Simulation summary

AuCu3-type MgPd3 by PBEsol + Boltzmann transport with electron-phonon scattering (remark: the same calculation in r2SCAN missed its lab check) → intrinsic (phonon-limited) resistivity ρ at 295 K 9.01 uOhm cm, EMFP at 295 K (ρλ product / phonon-limited resistivity) 8.36 nm
Pd5AgP (space group P4/mmm) by r²SCAN with spin–orbit coupling + Boltzmann transport (remark: the same calculation in r2SCAN missed its lab check) → a-axis phonon-limited resistivity at 295 K 9.37 uOhm cm, ρ_ph along the c axis at 295 K 11.1 uOhm cm, phonon-limited electrical resistivity at 295 K, averaged over directions 9.89 uOhm cm
L21 ScCu2In by PBEsol + Boltzmann transport (remark: the same calculation in r2SCAN missed its lab check) → intrinsic (phonon-limited) resistivity ρ at 295 K 14.1 uOhm cm, intrinsic (phonon-limited) resistivity ρ at 373 K 17.9 uOhm cm, intrinsic (phonon-limited) resistivity ρ at 673 K 32.0 uOhm cm
tetragonal TaNi3 by PBEsol + Boltzmann transport with electron-phonon scattering (remark: the same calculation in r2SCAN missed its lab check) → a-axis phonon-limited resistivity at 295 K 8.38 uOhm cm, ρ_ph along the c axis at 295 K 12.3 uOhm cm, phonon-limited resistivity 3/Tr(σ) at 295 K 9.37 uOhm cm, EMFP at 295 K (ρλ product / phonon-limited resistivity) 14.1 nm
Ni3Sn4 (space group C2/m), b < c < a by r²SCAN + Boltzmann transport with electron-phonon scattering (remark: this method missed its lab check) → phonon-limited resistivity 3/Tr(σ) at 295 K 13.0 uOhm cm, EMFP at 295 K (ρλ product / phonon-limited resistivity) 10.6 nm
LuCd2 (space group P6/mmm) by RPBE + Boltzmann transport with electron-phonon scattering (remark: the same calculation in r2SCAN missed its lab check; the lattice has imaginary phonons at 295 K in one or more functionals; the phonons aren't converged) → a-axis phonon-limited resistivity at 295 K 18.0 uOhm cm, ρ_ph along the c axis at 295 K 14.2 uOhm cm, phonon-limited resistivity 3/Tr(σ) at 295 K 16.5 uOhm cm, EMFP at 295 K (ρλ product / phonon-limited resistivity) 6.72 nm
NiAs-type palladium monoantimonide by RPBE + Boltzmann transport with electron-phonon scattering (remark: the same calculation in r2SCAN missed its lab check) → a-axis phonon-limited resistivity at 295 K 15.3 uOhm cm, ρ_ph along the c axis at 295 K 18.0 uOhm cm, phonon-limited resistivity 3/Tr(σ) at 295 K 16.1 uOhm cm, EMFP at 295 K (ρλ product / phonon-limited resistivity) 6.46 nm
tetragonal tin monophosphide by RPBE + Boltzmann transport with electron-phonon scattering (remark: the same calculation in r2SCAN missed its lab check) → a-axis phonon-limited resistivity at 295 K 7.56 uOhm cm, ρ_ph along the c axis at 295 K 68.2 uOhm cm, phonon-limited resistivity 3/Tr(σ) at 295 K 10.7 uOhm cm, EMFP at 295 K (ρλ product / phonon-limited resistivity) 12.1 nm
B19 AuCd, short axis b, intermediate axis a, long axis c by r²SCAN + Boltzmann transport with electron-phonon scattering (remark: this method missed its lab check) → a-axis phonon-limited resistivity at 295 K 6.84 uOhm cm, ρ_ph along the b axis at 295 K 8.28 uOhm cm, ρ_ph along the c axis at 295 K 8.13 uOhm cm, phonon-limited resistivity 3/Tr(σ) at 295 K 7.69 uOhm cm, EMFP at 295 K (ρλ product / phonon-limited resistivity) 12.1 nm
LiPd (space group P-6m2) by RPBE + Boltzmann transport with electron-phonon scattering (remark: the same calculation in r2SCAN missed its lab check) → a-axis phonon-limited resistivity at 295 K 2.56 uOhm cm, ρ_ph along the c axis at 295 K 9.20 uOhm cm, phonon-limited resistivity 3/Tr(σ) at 295 K 3.38 uOhm cm, EMFP at 295 K (ρλ product / phonon-limited resistivity) 36.8 nm
Heusler LiAg2In (space group Fm-3m) by r²SCAN + Boltzmann transport (remark: this method missed its lab check) → intrinsic (phonon-limited) resistivity ρ at 295 K 7.35 uOhm cm, intrinsic (phonon-limited) resistivity ρ at 373 K 9.38 uOhm cm, intrinsic (phonon-limited) resistivity ρ at 673 K 17.1 uOhm cm
CaRh2Ge2 (space group I4/mmm) by r²SCAN with spin–orbit coupling + Boltzmann transport (remark: the same calculation in r2SCAN missed its lab check) → a-axis phonon-limited resistivity at 295 K 16.9 uOhm cm, ρ_ph along the c axis at 295 K 8.95 uOhm cm, phonon-limited electrical resistivity at 295 K, averaged over directions 13.1 uOhm cm
ZrPd2 (space group I4/mmm) by RPBE + Boltzmann transport with electron-phonon scattering (remark: the same calculation in r2SCAN missed its lab check; the lattice has imaginary phonons at 295 K in one or more functionals) → a-axis phonon-limited resistivity at 295 K 14.6 uOhm cm, ρ_ph along the c axis at 295 K 26.0 uOhm cm, phonon-limited resistivity 3/Tr(σ) at 295 K 17.1 uOhm cm, EMFP at 295 K (ρλ product / phonon-limited resistivity) 7.59 nm
Cu3Au-type VIr3 by RPBE + Boltzmann transport with electron-phonon scattering (remark: the same calculation in r2SCAN missed its lab check) → intrinsic (phonon-limited) resistivity ρ at 295 K 12.6 uOhm cm, EMFP at 295 K (ρλ product / phonon-limited resistivity) 8.53 nm
L12 Al3Zr (space group Pm-3m) by PBEsol + Boltzmann transport (remark: the same calculation in r2SCAN missed its lab check) → intrinsic (phonon-limited) resistivity ρ at 295 K 9.11 uOhm cm, intrinsic (phonon-limited) resistivity ρ at 373 K 12.0 uOhm cm, intrinsic (phonon-limited) resistivity ρ at 673 K 22.8 uOhm cm
LiCu2Ge (space group Fm-3m) by PBEsol + Boltzmann transport (remark: the same calculation in r2SCAN missed its lab check) → intrinsic (phonon-limited) resistivity ρ at 295 K 6.64 uOhm cm, intrinsic (phonon-limited) resistivity ρ at 373 K 8.54 uOhm cm, intrinsic (phonon-limited) resistivity ρ at 673 K 15.7 uOhm cm